RPBE//rev-vdW-DF2 predicts that the dissociation of adsorbed MoOI2 into adsorbed MoOI and I on O-precovered Mo(110) (10.7 O atoms per nm²) (in-plane cell area 1.12 nm²) (remark: this method puts whole depositions too far uphill; the layer rearranges into a higher form than its reference, and a lower one may exist; an adsorbed state may be short-lived; the layer has a lower arrangement that the search missed) has a ΔE_rxn (species adsorbed separately) of -0.46 eV. harmonic transition-state theory on r²SCAN+rVV10//rev-vdW-DF2 predicts that the surface reaction CHCHCHC_ads → CHCHC_ads + CH_ads over Ru(10-11) (remark: the same calculation in rev-vdW-DF2 missed its lab check on barriers) has a decadic logarithm of the forward rate coefficient in s⁻¹ at 200 °C of 5.1, a decadic logarithm of the forward rate coefficient in s⁻¹ at 300 °C of 6.5, a decadic logarithm of the forward rate coefficient in s⁻¹ at 400 °C of 7.5 and a log10 of the reverse rate coefficient in s⁻¹ per surface site at 300 °C, for unit coverages of the reacting species of 0.0. ωB97M-V//ωB97X-D3(BJ) gives the gas-phase dissociation SnCl3(acac) → SnCl2(acac) + Cl (acac: acetylacetonato) (remark: not checked against measurements) a bond cleavage energy at 0 K of 3.51 eV. PBEsol on rescaled r²SCAN geometries gives one carbon atom captured by a single vacancy in Nb (Im-3m, No. 229) (remark: not checked against measurements) a log10 of the vacancy-to-host-atom ratio at which half of the carbon is trapped at 100 °C of -6.4, a log10 of the vacancy-to-host-atom ratio at which half of the carbon is trapped at 400 °C of -4.0 and a log10 of the vacancy-to-host-atom ratio at which half of the carbon is trapped at 800 °C of -2.8. r²SCAN-D4//ωB97X-D3(BJ) gives the gas-phase dissociative electron attachment e⁻ + nPrSH → CH3CH2CHSH + H⁻ (parent molecule: 1-propanethiol) (remark: not checked against measurements) a 0 K thermochemical limit for the reaction of 3.05 eV. r²SCAN+rVV10 predicts that the band of the twist of CH2 bonded to C and N (3 modes per cell) at the reacting site after the step N-H* + Hf(NEtMe)4 → N-Hf(NEtMe)3* + HNEtMe on β-Si3N4(0001) (NH2: 6.0 nm⁻², NH: 6.0 nm⁻²) (in-plane cell area of 1.5 nm²) (remark: such values missed their lab check in r2SCAN+rVV10; the product may have lower forms) has a mean harmonic wavenumber weighted by IR intensity of 1317 cm^-1. ωB97M-V//PBE0-D3(BJ) gives the gas-phase reaction cyclo[CH2CH2CH2CH2CH2CH2] → cyclo[CH2CH2CH2CH2CHCH] + H2 (remark: not checked against measurements) a ΔH_298K of reaction of 123.1 kJ/mol. DD-RSH-CAM predicts that Ta substituting for Y (Ta_Y) in cubic Y2O3 (Wyckoff position 24d, coordinated by 6 O at an average distance of 2.28 Å) has a highest thermodynamically stable charge state of 2 e. GGA-PBEsol predicts that Ruddlesden-Popper Ba3Ti2O7 ((001) film at 0% biaxial strain, space group Fmm2, the ideal Ruddlesden-Popper cell's axes a ≤ b, single domain at 0 K and fixed strain) (remark: the same calculation in r2SCAN+rVV10 missed its lab check; functionals disagree on how polar it is; the cell is polar, so this may be a frozen ferroelectric's response) has an out-of-plane dielectric constant between fields of ±1 MV/cm of 28.7, a through-thickness polarization induced by a 1 MV/cm field of 2.45 μC cm⁻² and a stored energy density U (E = 1 MV/cm, out of plane) of 1.23 J/cm³. r²SCAN predicts that carbon trapped by the scandium vacancy in Al3Sc (Pm-3m, No. 221) (C with 4 Al and 1 Sc neighbors, including vacancy formation, C and Sc chemical potentials from diamond and pure Sc) (remark: not checked against measurements; a site further from the vacancy may bind it more) has an energy of solution ΔE_sol (ZPE not included) of 3.57 eV. transition-state theory on ωB97M-V//PBE0-D3(BJ) predicts that the gas-phase reaction WF6 + H2O → WF5(OH) + HF (remark: not checked against measurements; the barrier from the reactants' complex may be much higher) has a log10 of the rate per molecule in s⁻¹ at a co-reactant partial pressure of 100 Pa and 200 °C of -5.1, a log10 of the rate per molecule in s⁻¹ at a co-reactant partial pressure of 100 Pa and 300 °C of -3.7 and a log10 of the rate per molecule in s⁻¹ at a co-reactant partial pressure of 100 Pa and 400 °C of -2.7. optB88-vdW//r²SCAN+rVV10 predicts that the reaction O-H* + Ru(EtCp)(NC4H4) → O-Ru(EtCp)* + pyrrole (Ru(EtCp)(NC4H4) = (ethylcyclopentadienyl)(pyrrolyl)ruthenium) on amorphous WO3 with 4.1 OH/nm² (model of the native oxide on W) (A = 1.46 nm² per cell) (remark: not checked against measurements; one patch of a glass that a learned potential made) has a ΔE_rxn (separated reactants → adsorbed products) of -1.40 eV, a reaction energy between isolated reactants and isolated products of -0.49 eV and a gaseous product desorption energy of 0.92 eV. DD-PBE0 on HSE06 geometries predicts that Al on the N site (Al_N) in AlN (charge -1, spin 1/2, about Cs symmetry, nucleus: N with 4 Al at 1.86 to 1.91 Å, 3.15 Å from the atom with the most spin, mean of 2 alike) (remark: the sign means little, as η is near 1) has a ¹⁴N nuclear quadrupole coupling constant of 0.41 MHz. GGA-PBEsol predicts that an O vacancy in an a-HfO2 stack contacted on both sides by TaN(001) electrodes (1.9 Å from the outermost electrode layer at interface 2, site with 2 Hf + 1 Ta nearest neighbours, areal density 8.0×10¹³ cm⁻²) (remark: one site in one model; the defect moves or rebonds away from this site; includes a wider rearrangement of the stack; another form of the defect shifts it differently; only its sign was checked against measurements) has an electron barrier shift (positive for an increase in effective work function) of 0.20 eV. r²SCAN+rVV10 gives thiophene adsorbed on bare C54-TiSi2(001) (coverage 0.64 per nm², intact) (remark: the thin slab distorts; the surface is metastable, as it has a lower form) a net charge of the adsorbed species by Bader partitioning of -1.50 e and a Φ(with adsorbate) − Φ(without adsorbate) of -0.18 eV. ωB97M-V//PBE0-D3(BJ) predicts that the gas-phase reaction CH3CHNH → CH2CHNH + H (remark: not checked against measurements) has a ΔH_298K of reaction of 382.8 kJ/mol. B3LYP-D4/C-PCM with 12 explicit outer waters gives the [TaOF2(OH)3]²⁻ anion in water (singlet state, octahedral geometry) an average tantalum–fluorine bond length of 2.051 Å, an average Ta–O(oxo) bond length of 1.830 Å, an average Ta–O distance to the hydroxo ligands of 2.015 Å, a H-bond count with outer waters (solute as donor) of 3 and a hydrogen-bond number NHB (donor: outer waters, acceptor: solute) of 8. PBEsol on rescaled r²SCAN geometries gives an extra H atom in amorphous Pd80Si20 (mean over cells, without zero-point energy) (remark: the same calculation in r2SCAN missed its lab check on diffusion barriers; a learned potential made the glass) an incorporation energy per atom at the most stable site (H2 gas reference) of -0.34 eV. PBEsol ΔSCF on r²SCAN+rVV10 geometries gives a surface W atom (bonded to 10 W, and to Cl of the adsorbate; level with the adsorbate-free surface's top heavy atom; one of 7 alike) beside reacted WCl5 (split into Cl3W (on W) and 2 × Cl (on W)) on bare (110)-oriented tungsten surface (θ = 0.88 nm⁻²) (remark: its lab check passed, but had no case like this; other products may be lower) a W 4f7/2 core-level binding energy (CLBE, Fermi-level reference, aligned to one measured peak) of 31.22 eV and an EB(W 4f7/2) − EB(substrate W 4f7/2) of -0.18 eV. r²SCAN+rVV10 gives a free-standing (001) film of 6 cation layers cut from polar orthorhombic (Pca21) ZrO2 (polar axis c, at -1.5% biaxial strain, with 1 × (OH⁻ added on the positive face and H⁺ added on the negative face) per 26 Å² cell) (remark: not checked against measurements; sensitive to the arrangement of H; the k-mesh can miss a band edge) a bulk-based EA of the positively polarized surface of 2.34 eV and a bulk-referenced electron affinity (negative polarization face) of 2.80 eV. r²SCAN+rVV10 gives perovskite BaTiO3 with 1 Ti replaced by Ge in a supercell of 8 formula units (R3m, cell relaxed at zero pressure) (remark: not checked against measurements) an ECoN(Ti) of 5.4, a maximum Ti displacement from the ideal position of 0.16 Å, an average Ge–ligand bond length of 1.959 Å, a shortest Ge bond length of 1.936 Å, an ECoN(Ge) of 6 and a maximum Ge displacement from the ideal position of 0.06 Å. transition-state theory on rev-vdW-DF2//r²SCAN+rVV10 gives the reaction [C2H3O2]* + MoCp2H2 → H* + [C2H3O2]MoH(C5H5)2* (MoCp2H2 = bis(cyclopentadienyl)dihydridomolybdenum) at a full inhibitor layer of acetic acid (bound by AcOH → C2H3O2* + ½ H2; 5.6 per nm²), less one molecule per cell, on clean TiN(100) surface (at a gas pressure of 10 Pa, in a 1.78 nm² simulation cell) (remark: not checked against measurements; a spectator ligand has slipped on or left its metal; from a constrained structure, not a true saddle; the constraint may raise the top; the product can fall back, so it assumes a further step that takes 1 s; with estimated vibrations) a log10 of the net rate per site in s⁻¹ at 150 °C, ignoring competing reactions of -33.5, a log10 of the net rate per site in s⁻¹ at 250 °C, ignoring competing reactions of -29.7 and a log10 of the net rate per site in s⁻¹ at 350 °C, ignoring competing reactions of -27.2. r²SCAN+rVV10 predicts that bulk fcc Ag (fully relaxed cell) (remark: not checked against measurements) has a lattice constant a of 4.084 Å. scalar-relativistic CCSD(T) predicts that an isolated In⁰–Sn⁰ atom pair (lowest electronic state found, relative to the separated-atom limit) (remark: not checked against measurements; less sure, as one determinant describes the pair poorly) has an interaction energy at a separation of 0.9 Å of 442.9 eV.